Computed values

crystal; symmetry; functional; mean distance from the Cu site to its 3 nearest neighbours [Å]
monoclinic Al2Cu4Y3; #12; DFT (r2SCAN); 2.539